compound; space group; functional; remark; mixing energy relative to Ag2Al and Ag2Ga in the P-62m structure [meV atom⁻¹]
trigonal ordered Ag2Al0.5Ga0.5; P321, #150; WC; doubtful: it includes the strain energy of another functional's geometry; -1.076
Ag12AlGa5; P-62m; WC; doubtful: it includes the strain energy of another functional's geometry; -1.737